Crystal; Symmetry; Case; Method; Mean outward relaxation of the nearest neighbours around the defect [Å]; Largest displacement of a host atom [Å]
ordered GaP0.25As0.75; Cm, No. 8; neutral arsenic antisite on the phosphorus site (As(P)) (site 1 of 2), 32-atom cell; r2SCAN; 0.055; 0.071
ZrPd4Zn5; P4/mmm, No. 123; neutral zirconium vacancy defect (Vac(Zr)), 40-atom cell; r2SCAN; -0.061; 0.122
Ta3In2Se6; C2, No. 5; neutral indium vacancy defect (Vac(In)), 33-atom cell; PBEsol; -0.055; 0.158
ordered In0.5Al0.5As0.5Sb0.5; Cm, No. 8; neutral indium vacancy defect (Vac(In)) (next to 3 As and 1 Sb), 32-atom cell; r2SCAN; -0.342; 0.675
Ni2GaGeO6; R3, No. 146; neutral gallium vacancy defect (Vac(Ga)), 40-atom cell; r2SCAN; 0.118; 0.158
ScCu4In3O8; P2/m, No. 10; neutral scandium antisite on the copper site (Sc(Cu)) (site 2 of 2), 32-atom cell; r2SCAN; 0.095; 0.159
TaV5C6; C2/m, No. 12; neutral carbon vacancy defect (Va(C)) (site 2 of 2), 36-atom cell; r2SCAN; 0.132; 0.181
VTi3C3N; R3m, No. 160; neutral carbon vacancy defect (Va(C)) (site 1 of 3), 32-atom cell; r2SCAN; 0.068; 0.070
MgY2In9; P4/mmm; neutral Y vacancy, 24-atom cell; r2SCAN; -0.071; 0.108
Ba4ScNb3O12; Im-3m, No. 229; neutral niobium vacancy defect (Vac(Nb)), 40-atom cell; r2SCAN; 0.166; 0.226
MgZn5SSe5; Cm, No. 8; neutral zinc vacancy defect (Vac(Zn)) (site 1 of 5), 36-atom cell; r2SCAN; -0.093; 0.157
ZnAl4GeN6; Cm; neutral Zn-on-Al antisite (site 2 of 2), 36-atom cell; r2SCAN; 0.104; 0.123
Ti2Pd2GaBi; I-42d; neutral Ti-on-Pd antisite, 24-atom cell; r2SCAN; 0.031; 0.089
ordered Hf0.5Zr0.5Au; P4mm, No. 99; neutral gold antisite on the hafnium site (Au(Hf)), 32-atom cell; r2SCAN; 0.001; 0.060
ordered Cd0.75Zn0.25Se0.75Te0.25; R3m, No. 160; neutral tellurium vacancy defect (Vac(Te)), 32-atom cell; HSE06; -0.378; 0.703
Hf3Zr3IrSb2; P31m, No. 157; neutral zirconium antisite on the hafnium site (Zr(Hf)), 27-atom cell; r2SCAN; 0.000; 0.014
Sr2Ir5Ge4; Fmmm, No. 69; neutral iridium vacancy defect (Vac(Ir)) (site 1 of 3), 33-atom cell; r2SCAN; -0.128; 0.213
NiAl; I41/amd, No. 141; neutral aluminum vacancy defect (Vac(Al)), 36-atom cell; r2SCAN; -0.042; 0.248
TiNbAlC; P-3m1, No. 164; neutral niobium vacancy defect (Vac(Nb)), 32-atom cell; r2SCAN; 0.018; 0.060
Sc4BiSe3; Pmmm, No. 47; neutral bismuth antisite on the selenium site (Bi(Se)) (site 1 of 2), 32-atom cell; r2SCAN; 0.131; 0.138
IrZnGa4; I4/mcm, No. 140; neutral iridium vacancy defect (Vac(Ir)), 24-atom cell; r2SCAN; -0.040; 0.178
Hf2TaMoSi2; Pmn21, No. 31; neutral silicon vacancy defect (Vac(Si)) (next to 5 Hf, 1 Mo and 3 Ta), 24-atom cell; r2SCAN; -0.028; 0.171
HfZrTaSi6; P2, No. 3; neutral hafnium vacancy defect (Vac(Hf)), 36-atom cell; r2SCAN; -0.029; 0.149
Pt2GeSi; Pmc21; neutral Ge vacancy (site 1 of 2), 32-atom cell; r2SCAN; -0.030; 0.105